Calculated properties

G0W0@ωB97X-D3(BJ)//ωB97X-D3(BJ) gives gaseous GaH2(NEt2) (name: (diethylamido)dihydridogallium) (remark: not checked against measurements) a binding energy of occupied level 8 counted down from the HOMO, degenerate levels counted once of 14.1 eV, a binding energy of occupied level 9 counted down from the HOMO, degenerate levels counted once of 14.5 eV, a binding energy of occupied level 10 counted down from the HOMO, degenerate levels counted once of 15.0 eV, a binding energy of occupied level 11 counted down from the HOMO, degenerate levels counted once of 16.0 eV, a binding energy of occupied level 12 counted down from the HOMO, degenerate levels counted once of 16.8 eV and a binding energy of occupied level 13 counted down from the HOMO, degenerate levels counted once of 18.8 eV.
HISS predicts that a regular near-interface Si-O bond for (100)-oriented orthorhombic HfO2 on amorphous SiO2 (0.6 Å into the amorphous SiO2 from interface 1, total charge 0, reaction: Si-O + H2 → Si-H + H-O) (remark: one path at one site in one model; may include a change elsewhere in the stack; not checked against measurements) has an E_a,fwd of 2.89 eV, a reverse barrier of 0.64 eV and a reaction energy of 2.24 eV.
r²SCAN predicts that the Li–vacancy complex (Li_Al–V_N) in aluminum nitride (charge -1, atom: Li with 3 N at 1.97 to 1.99 Å, part of the defect) (remark: the vacancy's electrons may be shared out unevenly) has a ground-state Bader charge of Li of 0.83 e.
binary-encounter-Bethe (BEB) theory on Hartree-Fock orbitals with an ωB97M-V threshold gives gaseous Rh(O)H (name: hydridooxorhodium) (remark: not checked against measurements) a total electron impact ionisation cross-section at 10 eV of 0.0483 Å² and a total electron impact ionisation cross-section at 12 eV of 0.291 Å².
rev-vdW-DF2 gives the reaction AlH(Me-amd)* → Al(Me-amd)* + H* on Al/Cu-terminated θ-CuAl2(101) (Me-amd: N,N'-dimethylacetamidinate) (remark: this method missed its lab check) an E_a from the adsorbed reactant of 0.22 eV.
ωB97X-D3(BJ) predicts that the gas-phase insertion Pt(MeCp)(CH3)3 + GeH2 → Pt(GeH2CH3)(MeCp)(CH3)2 has a length of the first reactant's platinum–carbon bond undergoing reaction of 2.05 Å, a BO_Mayer(Pt–C) of the reacting bond in reactant 1 of 0.95 and a Pt Hirshfeld charge (first reactant) of 0.49 e.
HISS gives N interstitial near the amorphous Al2O3/amorphous InGa3Zn2O8 interface (0.7 Å into the amorphous InGa3Zn2O8 from interface 2, bonded to 1 In + 2 O at charge +3, bonded to 1 Ga + 1 O + 2 Zn at charge -1, Fermi level at the VBM of amorphous InGa3Zn2O8, against N2 molecules) (remark: one site in one model; not checked against measurements) a formation energy (q = 0) of 3.00 eV and a formation energy (q = -1) of 6.85 eV.
r²SCAN gives an O atom (bonded to 1 In, 1 Ga and 1 Zn; to 1 In, 1 Ga and 2 Zn without the defect; 3.23 Å from the defect) at an O vacancy with one H 2.7 Å away (charge -1; as H on metal; the missing O was bonded to 1 In and 2 Zn; the metals nearest to the vacant site are Zn at 1.2 Å, Zn at 1.8 Å, In at 2.3 Å, Ga at 2.9 Å and Ga at 2.9 Å) in InGaZnO4 (amorphous) (remark: such values missed their lab check; a learned potential made the glass; metals trap two of the electrons, and in HSE06 such forms are almost never as stable as charge +1) a ¹⁷O quadrupole coupling C_Q (eQV_zz/h) of 4.49 MHz and an electric-field-gradient (EFG) asymmetry η of 0.23.
DD-r2SCAN gives a substitutional Rh impurity at the Ga site in gallium(III) phosphide (total magnetic moment 1 μB for q = +1 and 0 μB for q = 0) (remark: the spin is unsure) a (+1/0) level relative to the valence band maximum of 0.59 eV and a (+1/0) level's depth below the conduction band minimum of 1.76 eV.
rev-vdW-DF2 predicts that solid Al(hfac)(Me)2 (molecular crystal, I41/a, Z = 8 per primitive cell, hypothetical packing taken from the In analogue, ordered model of a disordered structure) has an Al-O bond length (avg.) of 1.898 Å, an Al-C bond length (avg.) of 1.953 Å, a shortest intermolecular d(F···F) of 2.72 Å, a shortest F···H contact between neighbouring molecules of 2.56 Å, a shortest C···H contact between neighbouring molecules of 2.92 Å and a shortest Al···F contact between neighbouring molecules of 3.55 Å.
rev-vdW-DF2 predicts that the band of the Si-O stretch of OH bonded to Si (mixed with the bend of OH bonded to Si; motion of the slab's own bonds; the lower in wavenumber of 2 such; 2 modes per cell) at the reacting site before the step O-SiMe3* + ZrCp(NMe2)3 → O-Zr(C5H5)(NMe2)2* + SiMe3(NMe2) (earlier: SiMe3(NMe2) binds at O-H and loses NMe2 as HNMe2) on α-cristobalite SiO2(101) slab bearing 4.9 single silanols (≡Si-OH) per square nanometer of surface (1.6 nm² supercell) has an average length of the stretching bonds of 1.645 Å.
HSE06 gives a substitutional Cd impurity at the Y site in rhombohedral yttrium oxyfluoride (No. 166) (remark: a further charge may be stable; not checked against measurements) a most positive thermodynamically stable charge state of 1 e.